With HSE06+D3, we obtain for Lu2CBr2 (P-3m1) a total magnetic moment per atom of 0.00 μB per atom.
Calculations on Y2CoGa8 (P4/mmm) with DFT (r2SCAN) yield a total magnetic moment per atom of 0.00 μB per atom.
Calculations on cubic ordered K0.25Na0.75Cl (Pm-3m) with DFT (r2SCAN) yield a total magnetic moment per atom of 0.00 μB per atom.
Calculations on InSn5Ta2S4 (P-6m2) with r²SCAN+rVV10 yield a total magnetic moment per atom of 0.00 μB per atom.